Simulation summary

Task: estimate the GGA-PBEsol result for a tin interstitial defect (Sn_i) in beta-Ga2O3 (in the most stable geometry along its diffusion pathway) (remark: a rival form or path lies close; not checked against measurements).
Answer: relaxation volume (charge +2, Fermi level at the valence band top) 25.2 Å³ and relaxation volume (charge +2, Fermi level at the conduction band bottom) 39.9 Å³

Q: What does rev-vdW-DF2 give for one Au atom on free-standing pristine monolayer 1H-NbS2 (at the transition state for passing through)?
A: The distance from the sheet's mid-plane is 0.75 Å, the Bader charge of Au is -0.10 e, the Hirshfeld moment of Au is 0.00 μB, the net spin moment is 0 μB, the shortest Au-S distance is 2.34 Å and the shortest Au-Nb distance is 2.79 Å.

Q: What does HSE06 + transition-state theory with a kT/h prefactor give for a Ga dangling bond backed by two As atoms and one O atom near the Al2O3 interface with the cation-terminated (001) face of In0.5Ga0.5As (0.5 Å into the In0.5Ga0.5As from interface 2, the lower cation-terminated (001) face of In0.5Ga0.5As against Al2O3, total charge 0, reaction: Ga-H → H in one of that atom's back bonds) (remark: one path at one site in one model; the bonds that change differ from those named; not checked against measurements)?
A: The log10 of the zero-point-corrected forward rate per second (at 125 °C) is -5.1, the log10 of the zero-point-corrected forward rate per second (at 400 °C) is 2.5, the log10 of the zero-point-corrected reverse rate per second (at 125 °C) is 3.7 and the log10 of the zero-point-corrected reverse rate per second (at 400 °C) is 7.7.

Q: What does scalar-relativistic CCSD(T) give for an isolated pair of neutral Na atoms (lowest electronic state found, head-on collision, by centre-of-mass energy) (remark: not checked against measurements)?
A: The distance of closest approach (at 1000 eV) is 0.3276 Å and the distance of closest approach (at 3000 eV) is 0.1954 Å.

Q: What does RPBE give for a regular Si-O bond near the interface of HfO2/SiO2 on Si0.75Ge0.25(001) strained to Si (0.5 Å into the amorphous SiO2 from interface 1, the upper (001) face of Si0.75Ge0.25 against SiO2, total charge 0, reaction: Si-O + H2O → Si-OH + H-O) (remark: one path at one site in one model; the end differs between HSE06 and r2SCAN; not checked against measurements)?
A: The reverse barrier is 0.39 eV and the reaction energy (final less initial state) is 2.32 eV.

Task: estimate the a mean-field microkinetic model on r²SCAN+rVV10//rev-vdW-DF2 (worse than guessing on published processes) result for thermal ALD of RuAl on Al-terminated RuAl(100) from RuH2(PF3)4, then Al(CH3)3 (doses: 10 Pa for 2 s then 100 Pa for 10 s, with 5 s purges) (remark: this model missed its lab check; growth from the precursor alone may be false; no growth of RuAl, with solid C favoured; that may be false, as this functional puts deposition too far uphill).
Answer: net Al growth per cycle (100 °C) 0.00 atoms/nm² and net Ru growth per cycle (100 °C) 0.00 atoms/nm²

Task: estimate the PBEsol on rescaled r²SCAN geometries result for one hydrogen atom introduced into the amorphous Ni50Zr50 structure (in one cell, at the highest saddle of the easiest endless path, with nearby atoms Ni 1.65, Zr 2.06, Zr 2.08, Zr 2.14 Å away, without zero-point energy) (remark: the same calculation in r2SCAN missed its lab check on diffusion barriers; the glass itself settled at a site, which makes this unsure; for H in metallic glasses such barriers are mostly above the measured ones; a learned potential made the glass).
Answer: activation energy of diffusion 0.63 eV

Task: estimate the ωB97X-D3(BJ) result for the transition state of the gas-phase abstraction Ru(cymene)(chd) + H → Ru(cyclo[C(C(CH3)2)CHCHC(CH3)CHCH])(chd) + H2 (doublet path; chd: 1,3-cyclohexadiene, cymene: p-cymene).
Answer: magnitude of the imaginary frequency 1257 cm-1, total Hirshfeld charge on the first reactant's atoms 0.03 e and net spin population on the first reactant's atoms 0.54

Q: What does ωB97X-D3(BJ) give for gaseous SeMe(CF3)⁻ (doublet, in loosely held pieces, anion of: methyl(trifluoromethyl)selenium)?
A: The shortest Se-C distance is 1.906 Å.

Task: estimate the PBEsol + Boltzmann transport with a constant mean free path result for cubic lithium copper silicide (LiCu2Si) (Fm-3m) (r²SCAN geometry) (remark: not checked against measurements).
Answer: transverse orbital magnetoresistance Δρ/ρ (averaged over three axes, with field times mean free path at 100 T nm) 0.61 %, transverse orbital magnetoresistance Δρ/ρ (averaged over three axes, with field times mean free path at 1000 T nm) 18 %, longitudinal orbital magnetoresistance Δρ/ρ (averaged over three axes, with field times mean free path at 100 T nm) 0.33 % and longitudinal orbital magnetoresistance Δρ/ρ (averaged over three axes, with field times mean free path at 1000 T nm) 13 %

Q: What does r²SCAN give for an iron interstitial defect (Fe_i) in rhombohedral zinc indium gallium oxide (ZnInGaO4) (R3m) (modeled as ordered, net defect charge +3 e, N↑ − N↓ = 5)?
A: The on-site force constant of Fe (softest direction) is 11.5 eV/Å², the on-site force constant of Fe (intermediate direction) is 14.5 eV/Å² and the on-site force constant of Fe (stiffest direction) is 14.7 eV/Å².

Q: What does scalar-relativistic MP2 give for a neutral Ga atom interacting with a neutral Cs atom in vacuum (lowest electronic state found, classical scattering, repulsive part of the potential, vs. center-of-mass energy) (remark: not checked against measurements)?
A: The momentum-transfer cross section (at 100 eV) is 4.95 Å², the momentum-transfer cross section (at 300 eV) is 3.03 Å², the momentum-transfer cross section (at 1000 eV) is 1.68 Å² and the momentum-transfer cross section (at 3000 eV) is 0.880 Å².

Task: estimate the HSE06 ΔSCF result for an O atom (bonded to 2 Ga at 1.90 Å and 1 Hf at 2.08 Å; at the interface) in a stack of HfO2-covered, gallium-terminated GaAs(001) (remark: atoms' shifts narrowly missed their lab check; one small model of the interface).
Answer: core-level O 1s binding-energy shift (relative to the mean line inside the amorphous HfO2) 0.33 eV

Task: estimate the DD-RSH-CAM result for beryllium incorporated on the silicon sublattice (Be_Si) in tetragonal ordered Ge0.25Si0.75 (P-4m2) (ordered alloy, Wyckoff 2g, site coordination 2 Si + 2 Ge, d_avg = 2.38 Å) (remark: a further charge may be stable; this method missed its lab check).
Answer: highest stable charge 0.00 e and lowest stable charge -2 e

Task: estimate the r²SCAN+rVV10 result for the reaction MoO2Cl2 → MoO2Cl* + Cl* at a full inhibitor layer of pyridine (bound by pyridine → C5H4N* + ½ H2; 4.7 per nm²) on W (110), bare (lateral cell area: 1.48 nm²) (remark: not checked against measurements; the inhibitors move aside, over an unknown barrier; the top may be a constrained point on the way into the layer).
Answer: transition-state energy (relative to the separated reactants) 0.04 eV

Task: estimate the rev-vdW-DF2 result for the reaction Ti(N(CH3)2)3* → Ti(N(CH3)2)2* + N(CH3)2* on Si-terminated TiSi(210) (axes b < c < a) (remark: this method puts whole depositions too far uphill).
Answer: reaction energy (each species adsorbed separately) 0.40 eV

Task: estimate the transition-state theory on optB88-vdW//r²SCAN+rVV10 result for MoCl5 adsorbed on a full inhibitor layer of ethanethiol (bound by EtSH + OH* → C2H5S* + H2O; 4.5 per nm²), less one molecule per cell, on amorphous Al2O3 with 7.2 OH per nm² (1.11 nm² cell) (remark: not checked against measurements; one patch of a glass that a learned potential made; the slab has a lower form; with estimated vibrations).
Answer: Arrhenius activation energy of molecular desorption (400 °C) 1.54 eV, log10 of the rate constant of molecular desorption in s⁻¹ (250 °C) 3.9, log10 of the rate constant of molecular desorption in s⁻¹ (400 °C) 7.2 and log10 of the rate constant of molecular desorption in s⁻¹ (550 °C) 9.3

Task: estimate the transition-state theory on HSE06-D3(BJ)//r²SCAN+rVV10 with a CCSD(T) cluster correction result for the reaction N-H* + SiCl4 → N-SiCl3* + HCl (first ligand exchange) on α-cristobalite SiO2(101) with 4.9 NH2 per nm² (1.63 nm² cell) (remark: r2SCAN+rVV10 missed its lab check on barriers; the surface is metastable, as it has a lower form).
Answer: log10 of the rate of crossing the barrier in s⁻¹ (from the gas at 1 Torr, per free site, 100 °C) 1.6, log10 of the rate of crossing the barrier in s⁻¹ (from the gas at 1 Torr, per free site, 200 °C) 1.4, log10 of the rate of crossing the barrier in s⁻¹ (from the gas at 1 Torr, per free site, 300 °C) 1.3, log10 of the rate of crossing the barrier in s⁻¹ (from the gas at 1 Torr, per free site, 400 °C) 1.2, log10 of the rate constant of crossing the barrier in s⁻¹ (from the adsorbed state, 100 °C) 9.4 and log10 of the rate constant of crossing the barrier in s⁻¹ (from the adsorbed state, 200 °C) 10.1

Task: estimate the HSE result for Al on Ti's site in anatase TiO2 (I41/amd) (charge +1, spin 1, about Cs symmetry, nucleus: O with 1 Al at 1.87 Å and 2 Ti at 1.88 to 2.04 Å, 2.65 Å from the atom with the most spin, mean of 2 alike) (remark: a lower, rearranged state exists).
Answer: isotropic ¹⁷O hyperfine coupling a -5.46 MHz, axial ¹⁷O hyperfine coupling b (A∥ = a + 2b) -3.27 MHz, quadrupole coupling eQVzz/h of ¹⁷O -1.58 MHz, field-gradient asymmetry η 0.48, net spin on the atom (in its Voronoi cell) 0.044 electrons and net s spin on the atom (in its PAW sphere) 0.002 electrons

Task: estimate the r²SCAN result for In2O3 (cubic, Ia-3) with a substitutional Ga content of 4.8×10²⁰/cm³ (1.56% of In lattice sites) (periodic array of neutral dopants, site beside 6 O, at the undoped r2SCAN lattice, a competing form, moved to the site beside 6 O, site symmetry 2) (remark: not checked against measurements).
Answer: energy relative to the preferred form with site symmetry -3 0.10 eV, mean nearest-neighbor distance of Ga 2.068 Å, shortest nearest-neighbor distance of Ga 2.000 Å, longest nearest-neighbor distance of Ga 2.130 Å and displacement of Ga from the lattice site 0.01 Å

Q: What does DFT-LDA give for a vdW stack of 4 WS2 layers in AbA-BaB-AcA-CaC registry (site order: bottom to top, uppercase = anion) (remark: not checked against measurements)?
A: The lattice constant (fixed at the lone layer's) is 3.131 Å, the electrostatic potential step (vacuum above minus below) is -78.6 mV and the out-of-plane 2D polarization (positive upward) is -0.696 pC/m.

Q: What does r²SCAN+rVV10 give for graphene with an adsorbed Bi_4 cluster (most stable structure that is 3D or stands on the surface)?
A: The shortest Bi-Bi distance within the cluster is 2.98 Å, the shortest distance to a surface C atom is 3.74 Å, the net Bader charge on the cluster is 0.06 e, the net Hirshfeld spin moment on the cluster is 0.0 μB and the adhesion energy against the free cluster frozen in this shape (positive if bound) is 0.54 eV.

Q: What does HSE give for the fluorine–germanium complex (F_i–Ge_Ga) in wurtzite GaN (lowest formation energy configuration for each q) (remark: the pair may not be bound; not checked against measurements)?
A: The change in formation energy at a hydrostatic volume change of -1.5% (charge +2, Fermi level at the valence band top) is 218 meV, the change in formation energy at a hydrostatic volume change of +1.5% (charge +2, Fermi level at the valence band top) is -211 meV, the change in formation energy at -2% biaxial strain in the (001) plane (charge +2, Fermi level at the valence band top) is 292 meV, the change in formation energy at +2% biaxial strain in the (001) plane (charge +2, Fermi level at the valence band top) is -33 meV, the change in formation energy at -1% strain under uniaxial stress along [100] in the most favourable orientation (charge +2, Fermi level at the valence band top) is 111 meV and the change in formation energy at +1% strain under uniaxial stress along [100] in the most favourable orientation (charge +2, Fermi level at the valence band top) is 9 meV.

Q: What does rev-vdW-DF2//r²SCAN+rVV10 give for the removal of one surface atom as SnF4(g) on hydroxylated rutile SnO2(110), with 4.7 terminal OH and 4.7 bridging OH per nm², after replacing 7.0 OH per nm² by F (lateral cell area of 1.29 nm²) (remark: not checked against measurements; an upper bound; sensitive to the slab's thickness)?
A: The removal energy (at the easiest site found, with any ligands taken from the surface) is 6.19 eV.